r2SCAN predicts that LaAu₂As₂ (space group Cmcm) has an Au–As nearest-neighbor distance of 2.70 Å, a dNN(As–As) of 2.93 Å and a La–As nearest-neighbor distance of 3.11 Å. r2SCAN+rVV10 predicts that Sr6AsS4 (space group Cmcm) has a Sr–S nearest-neighbor distance of 2.94 Å and a Sr–As nearest-neighbor distance of 3.13 Å. r2SCAN predicts that Sc₅IrBi₂ (space group Pnma) has a Sc–Ir nearest-neighbor distance of 2.59 Å and a Sc–Bi nearest-neighbor distance of 3.00 Å. r2SCAN+U predicts that KMnNpCl₆ (space group P-31c) has a Mn–Cl nearest-neighbor distance of 2.56 Å, a Np–Cl nearest-neighbor distance of 2.77 Å and a K–Cl nearest-neighbor distance of 3.15 Å. r2SCAN gives Au₄Zn₃ (space group R-3m) an Au–Zn nearest-neighbor distance of 2.59 Å. r2SCAN+rVV10 predicts that K₅PaTe₅ (space group C2/m) has a Pa–Te nearest-neighbor distance of 2.97 Å and a K–Te nearest-neighbor distance of 3.31 Å. r2SCAN gives Sr₂Pd₂Al (space group Fdd2) a Pd–Al nearest-neighbor distance of 2.54 Å and a Sr–Pd nearest-neighbor distance of 3.16 Å. r2SCAN gives ordered Hf₀.₇₅Zr₀.₂₅Co₂ (space group R3m) a dNN(Co–Co) of 2.44 Å, a Hf–Co nearest-neighbor distance of 2.85 Å and a Zr–Co nearest-neighbor distance of 2.86 Å. r2SCAN predicts that Ba₃Pd₃Ga (space group C2/m) has a Pd–Ga nearest-neighbor distance of 2.51 Å, a dNN(Pd–Pd) of 2.85 Å and a Ba–Pd nearest-neighbor distance of 3.10 Å. r2SCAN predicts that Y₂NiRh₂Si₃ (space group Amm2) has a Ni–Si nearest-neighbor distance of 2.26 Å, a Rh–Si nearest-neighbor distance of 2.38 Å, an Y–Si nearest-neighbor distance of 2.96 Å and an Y–Ni nearest-neighbor distance of 3.00 Å. r2SCAN predicts that ZrNiPt₂ (space group P4/mmm) has a Ni–Pt nearest-neighbor distance of 2.78 Å and a Zr–Pt nearest-neighbor distance of 2.78 Å. r2SCAN gives Mn₄Co₈Ga₃Al (space group R-3m) a Mn–Co nearest-neighbor distance of 2.43 Å, a Co–Ga nearest-neighbor distance of 2.46 Å and a Co–Al nearest-neighbor distance of 2.48 Å.